Calculated properties

formula & space group & case & lab value & theory & remark & result \\
\hline
BiAsSe$_{2}$Te & - & free-standing 2D crystal, at the lattice parameters of BiSbSe$_{2}$Te & - & PBE & doubtful & CBM depth below vacuum 5.14 eV \\
TiC & Fm-3m & at the lattice parameters of VC & unstrained TiC (Fm-3m): Young's modulus = 448 GPa (bulk value), Poisson's ratio = 0.19 (bulk value); unstrained TiC (NaCl structure, Fm-3m): C44 = 175 GPa; unstrained TiC (cubic, Fm-3m): C11 = 500 GPa (single crystal, 298 K), C12 = 113 GPa (single crystal, 298 K); unstrained TiC (face centered cubic, Fm-3m): shear modulus = 186 GPa & MACE-MPA-0 (machine-learned potential) & - & Hill-averaged shear modulus G$_{H}$ 266.5 GPa; modulus of elasticity (Hill average) 661.2 GPa; C11 936.4 GPa; C12 169.5 GPa; C44 208.1 GPa; ν (Hill average) 0.241 \\
Pr$_{3}$InN & Pm-3m & (001) plane strained biaxially by +1.6% & - & PBEsol & - & D$_{calc}$ 7.832 g cm⁻³; avg. NN distance r$_{NN}$ 2.638 angstrom; smallest first-neighbour distance of praseodymium 2.407 angstrom; distance from praseodymium to the furthest atom in its first coordination sphere 2.464 angstrom; strain component in the direction normal to (001) -0.757 % \\
Sr2HfSnSe6 & C2/m & at 1.5 GPa & - & PBEsol & - & atomic volume 26.8 Å3/atom \\
ScAlN$_{2}$ & Pna2$_{1}$ & - & - & r2SCAN & - & computed VBM–CBM gap 3.42 eV \\
SnGeO$_{2}$Te$_{2}$ & Cmmm & - & - & MS2 & - & average DOS within approximately ±0.2 eV of the Fermi level 0.288 states/eV per atom \\
CsKHfF$_{6}$ & P3m1 & (0001) plane strained biaxially by -2.4% & - & PBEsol & - & atomic volume 17.3 Å3/atom \\
cubic SrTiO$_{3}$ & - & - & bulk modulus = 174.2 GPa (cubic perovskite, calculated from measured elastic constants) & RPBE & - & bulk modulus 151 GPa \\
In$_{2}$Ga$_{2}$AlN$_{5}$ & C222$_{1}$ & - & - & CHGNet 0.3.0+D3(BJ) (machine-learned potential) & - & atomic volume 12.8 Å3/atom \\
Cs$_{2}$Li$_{2}$SiO$_{4}$ & P-1 & (100) plane strained biaxially by -2.4% & - & r2SCAN & - & computed VBM–CBM gap 4.65 eV \\
B2 TiRu & Pm-3m & - & - & PET-MAD-S 1.6 (machine-learned potential) & - & speed of sound (longitudinal, polycrystalline) 5.977 km s⁻¹; aggregate shear-wave velocity V$_{S}$ 3.475 km s⁻¹; θ$_{D}$^el 470.6 K \\
cubic PdS$_{2}$ & - & - & PdS2 (Pbca): formation enthalpy = -81.2 kJ/mol (298 K) & PBE & - & ΔH$_{f}$ -0.20 eV per atom \\
Pb2SSe & R-3m & - & - & PBE & - & ΔE relative to C2/m -1.31 meV/atom \\
SnSi$_{4}$C$_{7}$ & P-6 & - & - & LDA & - & atomic volume 13.3 Å3/atom \\
MnFe2Pt & Pmm2 & +3% uniaxial strain along [010], other dimensions held & - & LDA & - & average DOS within approximately ±0.2 eV of the Fermi level 0.877 states/eV per atom; spin polarization near the Fermi level -20.99 %; maximum site-projected spin moment 3.332 Bohr magnetons \\
In$_{3}$Ga$_{2}$AlAs$_{6}$ & Cm & - & - & SCAN & doubtful: it includes the strain energy of another functional's geometry & ΔH$_{f}$ -0.36 eV per atom \\
Zn2SeTe & P3m1 & +2% biaxial strain in the (10-10) plane & - & PBE & - & length of lattice vector c 7.053 angstrom; D$_{calc}$ 5.142 g cm⁻³; avg. NN distance r$_{NN}$ 2.554 angstrom; smallest first-neighbour distance of tellurium 2.636 angstrom; distance from tellurium to the furthest atom in its first coordination sphere 2.716 angstrom; strain component in the direction normal to (10-10) -1.432 % \\
SrCu2N2 & P2/m & -1.5% biaxial strain in the (010) plane & - & r2SCAN+D3(BJ) & - & computed VBM–CBM gap 0.00 eV \\
Bi1 O6 Sc2 Ti1 & No. 146 & on the lattice of TiBiFe2O6 & - & PBEsol & - & avg. NN distance r$_{NN}$ 1.992 angstrom; mean bond length between the Sc site and its 6 nearest neighbours 2.064 angstrom \\
GaSb & R-3m & - & - & LDA & doubtful & average DOS within approximately ±0.2 eV of the Fermi level 0.045 states/eV per atom \\
In & Im-3m & - & - & PBEsol & - & average DOS within approximately ±0.2 eV of the Fermi level 0.457 states/eV per atom; mean Fermi speed 15.26 10⁵ m/s; C11 41.71 GPa; C12 44.32 GPa; C44 11.06 GPa \\
Hf$_{2}$SiN$_{4}$ & I-42d & - & - & PET-MAD-S 1.6 (machine-learned potential) & - & ΔH$_{f}$ -1.63 eV per atom \\
HoOs2Sn2 & I4/mmm & - & - & PBEsol & - & ΔH$_{f}$ 0.11 eV per atom \\
2H-SiC & P6$_{3}$mc & wurtzite starting geometry & - & r2SCAN & doubtful: it includes the strain energy of another functional's geometry & ΔE relative to R3m -883.9 meV/atom \\